Simulation summary

Crystal  System  Functional  Remark  Length of the Si–Si bond [angstrom]  Bond length between surface Si and adsorbate F [angstrom]
H-terminated Si(110) (one H per top-layer Si atom)  surface Si atom (bonded to Si, and to 3 F of the adsorbate; 2.3 Å above the adsorbate-free surface's top heavy atom) beside reacted ClF3 (split into Cl (on Si) and 3 × F (on Si)), areal coverage of 0.80 per square nanometer  r2SCAN+rVV10  other products may be lower  2.33  1.58